With r2SCAN on HSE06 geometries, we obtain for a Mg_B center in h-boron nitride (at the measured lattice, charge 0, spin 1/2, about C1 symmetry, nucleus: B with 3 N at 1.43 to 1.45 Å, 1.43 Å from the atom with the most spin) a ¹¹B quadrupolar coupling constant CQ of 3.65 MHz and a ∫(ρ↑ − ρ↓) dV over the atom's Voronoi cell of 0.003 electrons.